Computed values

Within r²SCAN+U, Bi4Cu3V2O14 in P-1 is found to have a mean Bader basin volume (Bi) of 18.6 Å³, a mean Bader basin volume (Cu) of 10.3 Å³, a mean Bader basin volume (V) of 7.5 Å³ and a mean Bader basin volume (O) of 13.5 Å³.
Within r²SCAN, Ba$_{3}$AgSb$_{2}$O$_{9}$ in P$\bar{3}$m1, no. 164 is found to have a mean Bader basin volume (Ag) of 13.4 Å³, a mean Bader basin volume (Ba) of 22.2 Å³, a mean Bader basin volume (Sb) of 9.1 Å³ and a mean Bader basin volume (O) of 13.1 Å³.
Cs5CuO2Se in P4/mmm was studied in r²SCAN+rVV10, where its mean Bader basin volume (Cs) equals 37.8 Å³, its mean Bader basin volume (Cu) equals 26.8 Å³, its mean Bader basin volume (O) equals 16.5 Å³ and its mean Bader basin volume (Se) equals 51.0 Å³.
NbNi$_{4}$Ag in F$\bar{4}$3m, no. 216 was studied in r²SCAN, where its mean Bader basin volume (Nb) equals 13.3 Å³, its mean Bader basin volume (Ni) equals 11.4 Å³ and its mean Bader basin volume (Ag) equals 15.5 Å³.
Within r²SCAN, Ca5Mg in P4/mmm is found to have a mean Bader basin volume (Ca) of 35.6 Å³ and a mean Bader basin volume (Mg) of 58.0 Å³.
Sr$_{3}$Rh$_{6}$Bi$_{5}$ in Pmmn, no. 59 was studied in r²SCAN, where its mean Bader basin volume (Sr) equals 19.0 Å³, its mean Bader basin volume (Rh) equals 22.5 Å³ and its mean Bader basin volume (Bi) equals 27.5 Å³.
Ag$_{3}$RuI$_{2}$Cl$_{6}$ in C2/m, no. 12 was studied in r²SCAN+rVV10, where its mean Bader basin volume (Ag) equals 19.6 Å³, its mean Bader basin volume (Ru) equals 12.6 Å³, its mean Bader basin volume (I) equals 38.0 Å³ and its mean Bader basin volume (Cl) equals 25.5 Å³.
AgNTe$_{2}$ in Cmmm, no. 65 was studied in r²SCAN+rVV10, where its mean Bader basin volume (Ag) equals 19.6 Å³, its mean Bader basin volume (N) equals 18.9 Å³ and its mean Bader basin volume (Te) equals 36.8 Å³.
La$_{6}$Zn$_{2}$N in P2$_{1}$/c, no. 14 was studied in r²SCAN, where its mean Bader basin volume (La) equals 30.4 Å³, its mean Bader basin volume (Zn) equals 32.9 Å³ and its mean Bader basin volume (N) equals 14.9 Å³.
Zn$_{2}$Sb in C2/m, no. 12 was studied in r²SCAN, where its mean Bader basin volume (Zn) equals 15.9 Å³ and its mean Bader basin volume (Sb) equals 28.0 Å³.
Within r²SCAN, Y$_{8}$As$_{4}$PSe$_{3}$ in R$\bar{3}$m, no. 166 is found to have a mean Bader basin volume (Y) of 15.7 Å³, a mean Bader basin volume (As) of 33.1 Å³, a mean Bader basin volume (P) of 32.4 Å³ and a mean Bader basin volume (Se) of 32.2 Å³.
Within r²SCAN+rVV10, CaPTe$_{3}$ in P2$_{1}$/c, no. 14 is found to have a mean Bader basin volume (Ca) of 15.4 Å³, a mean Bader basin volume (P) of 18.6 Å³ and a mean Bader basin volume (Te) of 39.8 Å³.
Cs6Au4H in P4/mnc was studied in r²SCAN, where its mean Bader basin volume (Cs) equals 41.8 Å³, its mean Bader basin volume (Au) equals 45.6 Å³ and its mean Bader basin volume (H) equals 16.6 Å³.
ScMg$_{2}$Au in F$\bar{4}$3m, no. 216 was studied in r²SCAN, where its mean Bader basin volume (Sc) equals 12.9 Å³, its mean Bader basin volume (Mg) equals 8.4 Å³ and its mean Bader basin volume (Au) equals 46.9 Å³.
TiTe2 in R-3m was studied in r²SCAN+rVV10, where its mean Bader basin volume (Ti) equals 10.9 Å³ and its mean Bader basin volume (Te) equals 40.1 Å³.
Within r²SCAN, Cs$_{2}$SrP$_{2}$O$_{7}$ in C2/c, no. 15 is found to have a mean Bader basin volume (Cs) of 33.3 Å³, a mean Bader basin volume (Sr) of 17.5 Å³, a mean Bader basin volume (P) of 2.9 Å³ and a mean Bader basin volume (O) of 17.0 Å³.
Mg$_{3}$NbPd$_{4}$ in P4/mmm, no. 123 was studied in r²SCAN, where its mean Bader basin volume (Mg) equals 5.5 Å³, its mean Bader basin volume (Nb) equals 14.8 Å³ and its mean Bader basin volume (Pd) equals 23.6 Å³.
Within r²SCAN, Au1 Mn3 N1 in #221 is found to have a mean Bader basin volume (Mn) of 10.4 Å³, a mean Bader basin volume (Au) of 23.7 Å³ and a mean Bader basin volume (N) of 9.9 Å³.
InGaMo$_{2}$O$_{8}$ in P$\bar{3}$m1, no. 164 was studied in r²SCAN+U, where its mean Bader basin volume (In) equals 26.1 Å³, its mean Bader basin volume (Ga) equals 6.7 Å³, its mean Bader basin volume (Mo) equals 11.3 Å³ and its mean Bader basin volume (O) equals 17.2 Å³.
Within r²SCAN, VCr$_{2}$ in I4/mmm, no. 139 is found to have a mean Bader basin volume (V) of 11.6 Å³ and a mean Bader basin volume (Cr) of 13.3 Å³.
La$_{5}$InAl$_{5}$ in P$\bar{6}$m2, no. 187 was studied in r²SCAN, where its mean Bader basin volume (La) equals 26.5 Å³, its mean Bader basin volume (In) equals 43.2 Å³ and its mean Bader basin volume (Al) equals 23.4 Å³.
Sr$_{2}$Ni$_{2}$Ag in Immm, no. 71 was studied in r²SCAN, where its mean Bader basin volume (Sr) equals 19.8 Å³, its mean Bader basin volume (Ni) equals 21.9 Å³ and its mean Bader basin volume (Ag) equals 27.1 Å³.
Within r²SCAN+rVV10, Sr$_{2}$LaPaBi$_{4}$ in P2/m, no. 10 is found to have a mean Bader basin volume (Sr) of 21.5 Å³, a mean Bader basin volume (La) of 24.9 Å³, a mean Bader basin volume (Pa) of 25.2 Å³ and a mean Bader basin volume (Bi) of 49.1 Å³.
Within r²SCAN, NbGe2 in Fddd is found to have a mean Bader basin volume (Nb) of 14.8 Å³ and a mean Bader basin volume (Ge) of 17.1 Å³.